[PBEsol] monoclinic intermetallic Ba2Li3Al (Cm), at the lattice parameters of Ba2Zn3Al: average nearest-neighbour interatomic distance = 2.871 Å, mean first-shell distance ⟨R⟩ for the Li site = 2.774 Å